1. Pd$_{7}$Sc in No. 225: r²SCAN plasma energy ħω_p 4.71 eV, r.m.s. Fermi speed 3.79 ×10⁵ m/s, ρ$_{0λ}$ product 10.3 ×10⁻¹⁶ Ω m²
2. NiZrS2 in Pnma: r²SCAN C$_{11}$ 168 GPa, C$_{12}$ 62.7 GPa, C$_{13}$ 66.7 GPa, C$_{22}$ 185 GPa, C$_{23}$ 68.3 GPa, C$_{33}$ 201 GPa